Computed values

Compound & Symmetry & System & Method & Remark & ²⁷Al isotropic hyperfine coupling constant [MHz] & ²⁷Al anisotropic hyperfine constant b (A∥ = a + 2b) [MHz] \\
\hline
alpha-aluminium oxide & R$\bar{3}$c & substitutional Ir impurity at the Al site (Ir$_{Al}$), charge -2, spin 1, about C3 symmetry, nucleus: Al with 6 O at 1.78 to 2.00 Å, 3.63 Å from the atom with the most spin, mean of 3 alike & PBEsol on HSE06 geometries & this charge is never the stable one; the isotropic part lacks core polarization & 3.07 & 0.44 \\